VRuCoNi (space group Pmmm) by mBEEF (remark: doubtful) -> average DOS within approximately ±0.2 eV of the Fermi level 0.567 states/eV per atom, average Fermi velocity 3.984 10⁵ m/s, spin polarisation near the Fermi level -15.75 %, largest single-site spin moment (m_max) 1.520 μ_B
SrMg2Hg6 (space group Immm) by optB88-vdW -> average DOS within approximately ±0.2 eV of the Fermi level 0.344 states/eV per atom
LaGd2SnO (space group P4/mmm) by DFT-HSE06 (remark: not the ground state) -> average DOS within approximately ±0.2 eV of the Fermi level 0.665 states/eV per atom, spin polarisation near the Fermi level 34.73 %, largest single-site spin moment (m_max) 7.122 μ_B
Cs2AgGeBr5Cl (space group I4mm), in the Cs2AgPbBr5Cl lattice by DFT-PBEsol -> average DOS within approximately ±0.2 eV of the Fermi level 0.148 states/eV per atom, single-crystal elastic constant C11 27.06 GPa, single-crystal elastic constant C12 9.53 GPa, single-crystal elastic constant C13 11.16 GPa, single-crystal elastic constant C33 -0.06 GPa, single-crystal elastic constant C44 9.46 GPa